{"compound": "bare TiN(100)", "system": "one impact of a neutral 5 eV F atom, incident along the normal, aimed at a point 0.1 Å from the highest Ti atom, on a line that passes 0.10 Å from Ti 0.2 Å below the top and 0.10 Å from N 2.2 Å below the top, slab at 0 K", "method": "r²SCAN molecular dynamics", "remark": "the total energy wasn't well conserved; one trajectory, not a mean", "max. recoil KE of any Ti slab atom [eV]": 4.68, "max. recoil KE of any N slab atom [eV]": 0.56}